Calculated properties

compound  space group  case  method  result
TaCo3S4  P-43m, No. 215  lattice parameters set to VCo3S4 values  MACE-MPA-0 (machine-learned potential)  lowest Γ-point phonon frequency excluding acoustic modes (imaginary reported as negative) 77.23 cm⁻¹
Sc3SeP2  Immm, No. 71  -  DFT (PBEsol)  lowest Γ-point phonon frequency excluding acoustic modes (imaginary reported as negative) 122.1 cm⁻¹
W2GaC  R3m, No. 160  (0001)-plane biaxial strain: +2.4%  r2SCAN meta-GGA  lowest Γ-point phonon frequency excluding acoustic modes (imaginary reported as negative) 113.7 cm⁻¹
TaNbV2C2  P3m1, No. 156  -  MACE-MPA-0 (machine-learned potential)  lowest Γ-point phonon frequency excluding acoustic modes (imaginary reported as negative) 60.00 cm⁻¹
Ba3SrNb2O9  P-3m1, No. 164  -  r2SCAN meta-GGA  lowest Γ-point phonon frequency excluding acoustic modes (imaginary reported as negative) -88.70 cm⁻¹; average high-frequency dielectric constant 4.226; long-wavelength index of refraction (isotropic average) 2.056; Δn (n_e − n_o) -0.082
Fe5Sn  P-3m1, No. 164  -  PET-OMat-S (machine-learned potential)  lowest Γ-point phonon frequency excluding acoustic modes (imaginary reported as negative) 134.4 cm⁻¹
In3SbSe2  Immm, No. 71  P = 0.5 GPa  DFT (PBEsol)  lowest Γ-point phonon frequency excluding acoustic modes (imaginary reported as negative) 42.48 cm⁻¹
In5Ga2Sb5As2  R3m, No. 160  P = 3 GPa  SevenNet-0 (machine-learned potential)  lowest Γ-point phonon frequency excluding acoustic modes (imaginary reported as negative) 17.01 cm⁻¹